Calculated properties

With r2SCAN+U+rVV10, we obtain for SnMnRb2Cl6 (No. 225) a nearest neighbours (Mn–Cl) of 2.50 Å, a nearest neighbours (Sn–Cl) of 2.76 Å and a nearest neighbours (Rb–Cl) of 3.72 Å.